According to ωB97M-V/SMD//B3LYP-D4 with no outer waters, aqueous [ReO3(C2H4NO2)(H2O)] (distorted octahedral, singlet, ligand bound by 1 amine N and 1 carboxyl O; ligand, in any protonation state: glycinate) has a highest occupied MO energy of -10.561 eV, an E_LUMO (possibly a diffuse state) of -0.504 eV, a ΔE_solv (continuum model) of -139.5 kJ/mol and a total dipole μ_tot of 10.55 D.
According to ωB97M-V/SMD//B3LYP-D4 with no outer waters, aqueous [Ni(NH3)3(H2O)3]³⁺ (octahedral, doublet) has a highest occupied MO energy of -11.842 eV, an E_LUMO (possibly a diffuse state) of -2.761 eV, a ΔE_solv (continuum model) of -1926.4 kJ/mol and a molecular dipole moment referenced to the center of mass of 3.39 D.